Calculated properties

PdPt9Cu2 [P4/mmm, tetragonal] / DFT-r2SCAN / ε″ (interband, 0.5 eV): 167 / ε″ (interband, 0.75 eV): 102 / ε″ (interband, 1 eV): 58 / ε″ (interband, 1.25 eV): 37 / ε″ (interband, 1.5 eV): 29 / ε″ (interband, 2 eV): 21
ScO [P6_3/mmc, hexagonal] / DFT-r2SCAN / ε″ (interband, 0.5 eV): 11 / ε″ (interband, 0.75 eV): 7.0 / ε″ (interband, 1 eV): 5.1 / ε″ (interband, 1.25 eV): 4.6 / ε″ (interband, 1.5 eV): 4.9 / ε″ (interband, 2 eV): 5.3
YPdP [Pnma, orthorhombic] / DFT-r2SCAN / ε″ (interband, 3 eV): 14 / ε″ (interband, 5 eV): 8.0
ZrPd6Al5 [Cmmm, orthorhombic] / DFT-r2SCAN / ε″ (interband, 0.5 eV): 65 / ε″ (interband, 0.75 eV): 41 / ε″ (interband, 1 eV): 31 / ε″ (interband, 1.25 eV): 23 / ε″ (interband, 1.5 eV): 22 / ε″ (interband, 2 eV): 18
Mg3Ir2Al [Fd-3m, cubic] / DFT-r2SCAN / ε″ (interband, 0.5 eV): 49 / ε″ (interband, 0.75 eV): 34 / ε″ (interband, 1 eV): 29 / ε″ (interband, 1.25 eV): 26 / ε″ (interband, 1.5 eV): 28 / ε″ (interband, 2 eV): 20
BaMg4Al [Pmma, orthorhombic] / DFT-r2SCAN / ε″ (interband, 3 eV): 8.3 / ε″ (interband, 5 eV): 1.9
ZrCoSi3 [Cmmm, orthorhombic] / DFT-r2SCAN / ε″ (interband, 3 eV): 17 / ε″ (interband, 5 eV): 14
FeCo2Pt [I4/mmm, tetragonal] / DFT-r2SCAN / ε″ (interband, 0.5 eV): 68 / ε″ (interband, 0.75 eV): 44 / ε″ (interband, 1 eV): 32 / ε″ (interband, 1.25 eV): 31 / ε″ (interband, 1.5 eV): 32 / ε″ (interband, 2 eV): 26
CaAgIn6 [P4/mmm, tetragonal] / DFT-r2SCAN / ε″ (interband, 0.5 eV): 80 / ε″ (interband, 0.75 eV): 48 / ε″ (interband, 1 eV): 42 / ε″ (interband, 1.25 eV): 41 / ε″ (interband, 1.5 eV): 40 / ε″ (interband, 2 eV): 27
Ti5C3As2 [R-3m, rhombohedral] / DFT-r2SCAN / ε″ (interband, 3 eV): 15 / ε″ (interband, 5 eV): 11
Rb2Pd3P2 [C2] / r2SCAN+rVV10 / ε″ (interband, 0.5 eV): 20 / ε″ (interband, 0.75 eV): 17 / ε″ (interband, 1 eV): 11 / ε″ (interband, 1.25 eV): 9.0 / ε″ (interband, 1.5 eV): 6.3 / ε″ (interband, 2 eV): 7.7
ScNiAlN [P4/nmm, tetragonal] / DFT-r2SCAN / ε″ (interband, 3 eV): 7.9 / ε″ (interband, 5 eV): 7.1